1. pristine molybdenum (110) surface, one impact of a neutral 5 eV H atom, incidence: normal, aim offset: 0.1 Å from the highest Mo, impact parameters: 0.10 Å (Mo, top) and 1.47 Å (Mo, 2.1 Å below top), slab: 0 K: r2SCAN molecular dynamics (remark: not checked against measurements; one trajectory, not a mean; leaves out the loss to the electrons, which may be larger) exit angle of the reflected H (from the normal) 13 degrees, scattering angle of the reflected H (from its incident direction) 167 degrees